Formula, Space group, System, Method, Remark, Result, experiment
zinc-blende gallium mononitride, -, uniaxial strain ∥ [001]: +1.5%, r2SCAN+D3(BJ), -, "directionally averaged hole effective mass (harmonic mean) 0.384 m_e; strain energy 1.364 meV/atom; uniaxial stress (+ tensile, − compressive) 2.644 GPa", unstrained GaN (P63mc): hole mass = 0.6 m_e (300 K)
ordered Zr0.25Hf0.75O2, #21, "(010) in-plane biaxial strain of +2%, no out-of-plane cell relaxation", DFT-PBEsol, doubtful, directionally averaged hole effective mass (harmonic mean) 1.753 m_e; strain energy 14.84 meV/atom, -